NV⁻ center in 3C-SiC under (+2, +2, −1)% strain
functional: PBE
E_ZPL: 0.8952 eV
Huang-Rhys (HR) factor S: 0.892
τ_rad: 119 ns

hBN with C on B(0,0) B(1,2) N(1,1) N(1,2)
functional: PBE
E_ZPL: 1.810 eV
Huang-Rhys (HR) factor S: 2.09
Stark difference dipole: 16.2 D
excitation energy of the triplet state: 1.46 eV

3C-SiC:OV⁰ (back atom: C) at ε = (+1.4, +1.4, −0.6)%
functional: ΔSCF r2SCAN
E_ZPL: 0.9450 eV